Computed values

[ωB97M-V/SMD//B3LYP-D4 with no outer waters] aqueous-phase [Ta(C₆H₅O₃)(OH)₄], distorted octahedral, singlet, ligand bound by 1 carbonyl O and 1 phenolic O; ligand, in any protonation state: maltolate: IAO charge on Ta = 1.99 e, intrinsic atomic orbital charge on the maltolate ligand = -0.33 e, mean IAO partial charge on the OH ligands = -0.41 e, intrinsic atomic orbital (IAO) charge of the most positive hydrogen = 0.421 e
[r2SCAN+rVV10] Si(111) with CH₃ chemisorbed on all top-layer Si atoms, one per atom, Xe atom (no bond to the surface) of reacted XeF2 (split into Xe (with no bond to the surface), CH3F (with CH3 from the slab, with no bond to the surface) and F (on Si)), coverage 0.87 per nm² (remark: other products may be lower): height along the surface normal, measured from the adsorbate-free slab's topmost heavy atom = 3.0 angstrom
[DFT (r2SCAN)] zinc sulfide (#216), S replacing Zn at a full screw dislocation, Burgers vector 1/2⟨110⟩, line along ⟨110⟩, core structure: shuffle set, in the middle of a six-membered ring, one defect per 15.2 Å of line: d_NN(S), bulk, q = 0 = 2.34 angstrom, q_Löwdin(S), bulk, defect charge 0 = 0.07 e, relaxation volume Ω_rel in the bulk for charge state 0 = 9.3 Å³
[B3LYP-D4/C-PCM] the aqueous cleavage of the Ga-O bond of Ga(OH)2(H2O)-OIn(OH)2(H2O) (a cluster model of an oxide of In, Ga, Zn or Sn, such as IGZO or ITO) by oxalic acid, 3 further explicit waters, etchant at 1 mol/L, a path on which the metal first binds the new group (remark: this method missed its lab check; the metal has fewer neighbors than in many solids, so may react far more easily than its film; the metal may hold too few waters; ωB97M-V's barriers on metals are below measured ones; forms with a further bridge, which can be much lower, were left out): free energy rise between the two structures that determine the ωB97M-V barrier (25 °C) = 55.0 kJ/mol
[DD-r2SCAN] h-boron nitride, C on the N site (CN), net spin 0 μB at charge +1 and 1 μB at charge 0: (1+/0) CTL above the VBM = 0.40 eV, (1+/0) CTL below the CBM = 6.33 eV
[ωB97M-V//ωB97X-D3(BJ)] gas-phase oxidative addition Rh(EtCp) + H2O → RhH(EtCp)(OH): Eckart tunnelling correction κ at 100 °C for the highest transition state in the singlet channel = 2.7, Eckart tunnelling correction κ at 200 °C for the highest transition state in the singlet channel = 1.8, Eckart tunnelling correction κ at 300 °C for the highest transition state in the singlet channel = 1.5, Eckart tunnelling correction κ at 400 °C for the highest transition state in the singlet channel = 1.3
[r2SCAN + Landauer transport] W at the Σ3 (112)[1-10] symmetric tilt grain boundary in fcc Rh, substituting for Rh, 2.83 solute atoms per nm² (remark: this method missed its lab check on pure metals' clean boundaries; the solute hardly binds there; the solute's site lies off the boundary plane; may not be converged): change in specific resistance relative to the clean grain boundary = 0.078 fΩ m², specific resistance (resistance × area) = 0.446 fΩ m², electron reflection coefficient R (mean) = 50.8 %, Landauer G/A = 1.139 ×10¹⁵ S/m²
[DFT (r2SCAN)] zirconium disilicide (#63), Cr on the Zr site (CrZr): Cr Bader charge = 0.77 e, magnetic moment on the Cr atom = 2.95 μB, relaxation volume = -6.1 Å³, minimum Cr-Si distance = 2.64 angstrom
[rev-vdW-DF2 on r2SCAN+rVV10 geometries] amorphous La2Si2O7, reaction Si-O + HF → Si-F + H-O of one molecule with one Si-O bond, at one 1.66 Å bond picked as typical, with the attacked Si bonded to 4 O, and the leaving O to 2 Si at an angle of 118° to the bond (remark: barely checked against measurements; a learned potential made the glass; other bonds change too; probably about 0.2 eV too low, to judge by coupled cluster on molecules; the search is unsure in glasses with a metal; the highest of 2 saddles; the attacked bond doesn't fully break): energy of the transition state with respect to the separated reactants (free molecule and glass) = 0.64 eV
[hybrid DFT (HSE06)] near-interface In_P in the Al₂O₃/In-terminated InP(001) system, 1.1 Å into the InP from interface 2, the lower cation-terminated (001) face of InP against Al2O3, at a site bonded to 4 In (remark: one site in one model; a metastable level; includes a wider rearrangement of the stack; this method missed its lab check): (+4/+3) charge transition level above the VBM of InP = 0.13 eV, trap level (+4/+3) below E_C of InP = 1.20 eV, (+4/+3) charge transition level above the VBM of amorphous Al₂O₃ = 1.43 eV, E_CBM(a-Al₂O₃) − ε(+4/+3) = 4.01 eV, (+3/+2) charge transition level above the VBM of InP = 0.10 eV, trap level (+3/+2) below E_C of InP = 1.23 eV
[r2SCAN+rVV10] polar orthorhombic (Pca21) HfO2 with Y on 6.25% of the cation sites and V on 6.25% of the cation sites, stress-free, one quasi-random Hf28Y2V2O64 cell, single domain, axis 1 the long one and 3 along the polarization as counted from fluorite (remark: not checked against measurements): elastic tensor component C44 = 80 GPa, elastic tensor component C55 = 72 GPa, elastic tensor component C66 = 95 GPa
[RPBE] W diffusion along the Σ13 (31-40)[0001] symmetric tilt grain boundary in hcp Ru (remark: the same calculation in r2SCAN missed its lab check): segregation energy relative to the most stable site in bulk Ru (negative = favourable) = -0.30 eV
[transition-state theory on r2SCAN+rVV10] Si₃N₄ (amorphous, surface NH₂: 4.3 nm⁻², surface NH: 4.3 nm⁻²), etch step (*N)SiF3 + HF(g) → *NH + SiF4(g) (HF breaking the last Si-N back bond; once the site has reacted with 2 HF), at the Si that starts bonded to F at 1.57, F at 1.58, F at 1.59 and N at 1.68 Å, whose 1.68 Å bond breaks, 1.16 nm² cell (remark: this method missed its lab check on barriers; a higher saddle may lie on the way; its edge-sharing tetrahedra may be unusually reactive; one patch of a glass that a learned potential made; one site of one small amorphous model; the reference surface relaxed to a lower form; the surface is metastable, as it has a lower form): log10 of the reaction rate per free site in s⁻¹ from the gas phase at 1 Torr and 250 °C = -5.9, log10 of the reaction rate per free site in s⁻¹ from the gas phase at 1 Torr and 600 °C = -2.5, log10 k (k in s⁻¹, reaction from the adsorbed state, 25 °C) = -16.1, log10 k (k in s⁻¹, reaction from the adsorbed state, 250 °C) = -3.9, log10 k (k in s⁻¹, reaction from the adsorbed state, 600 °C) = 2.6
[PBEsol on HSE06 geometries] interface model of monoclinic HfO₂(001) on a-SiO₂, interstitial H (charge -1; 0.4 Å into the monoclinic HfO2 from the interface; nearest its centre are H at 0.0 Å, Hf at 1.9 Å and Hf at 2.0 Å) in a stack (remark: atoms' shifts narrowly missed their lab check; one small model of the interface): defect-induced O 1s BE shift in the initial-state approximation (one atom, 3.4 Å from the defect center) = -0.35 eV, defect-induced Si 2p BE shift in the initial-state approximation (one atom, 3.5 Å from the defect center) = -0.37 eV, defect-induced O 1s BE shift in the initial-state approximation (one atom, 3.6 Å from the defect center) = -0.27 eV, defect-induced Hf 4f BE shift in the initial-state approximation (one atom, 3.6 Å from the defect center) = -0.32 eV
[r2SCAN + defect scattering theory] CuAl (C2/m), Cl at a vacancy of Al near Al on Cu's site, replacing one 2a Cu atom, cell with β = 125° (remark: not checked against measurements): average residual resistivity per at.% over crystal directions, dilute limit = 17.6 μΩ cm per at.%, specific residual resistivity along the a axis (dilute limit) = 16.1 μΩ cm per at.%, dilute-limit defect resistivity per at.% for current along b = 18.7 μΩ cm per at.%, residual resistivity increase per at.% of defects along [001], dilute limit = 15.3 μΩ cm per at.%
[DFT (r2SCAN)] wurtzite CdSe, space group P6₃mc (No. 186), doped with Cl at 1.39% of the Se sites (2.4×10^20 cm^-3), periodic array of neutral dopants, at the undoped r2SCAN+rVV10 lattice, no spin-orbit coupling (remark: not checked against measurements): doping shift ΔE_v of the lowest-energy component of the split VB edge = -0.259 eV, spectral weight in the lowest-energy level arising from valence band edge splitting = 8 %, ΔE on doping of the 2nd-lowest split VBM level = -0.005 eV, second-lowest-sublevel spectral weight of the split valence band edge E_v = 90 %